Compound  Space group  Case  Method  Remark  Result  experiment
LaYMnRh2  Pmmm  -  PBEsol  -  magnetization M 0.71 μ_B/atom  -
PtS  P42/m  -  PBEsol  -  calculated E_g (direct) 0.302 eV  PtS (P42/mmc): band gap 0.64 eV (thermal gap)
CaOF  C2/m  +1.2% biaxial strain in the (001) plane  r2SCAN  -  conduction-band effective mass 1.31 m₀  -
MnP-type PdGe  Pnma  -  PBEsol+DMFT  -  maximum dynamically screened moment of a d shell in the paramagnetic state 0.020 μB; maximum instantaneous local moment of a d shell 0.779 μB; quasiparticle mass renormalization 1.016  -
P  Pm-3m  -  r²SCAN+D3(BJ)  -  ρ 3.648 g cm⁻³; mean nearest-neighbour distance 2.416 Å; a-axis lattice constant 2.416 Å; shortest distance between phosphorus and a neighbouring atom 2.416 Å  P (cubic P4, I-43m): density 1820 kg/m³ (298 K)
Mn2Ru3Pt2Ni3  P4/mmm  -  PBEsol  -  N(E) within ~0.2 eV of E_F 1.242 states/eV per atom; spin polarization around the Fermi energy 0.05 %; Hill shear modulus 116.4 GPa; Hill-averaged Young's modulus 290.0 GPa; elastic stiffness c11 328.4 GPa; elastic stiffness c12 59.40 GPa  -
AuPd4Sb  R-3m  -  HSE06  without LO-TO splitting  highest-frequency Γ mode without LO–TO splitting 227 cm-1  -
K2ZrBr5Cl  I4mm  on the lattice of Rb2ZrBr5Cl  HSE06  -  calculated E_g (direct) 3.939 eV  -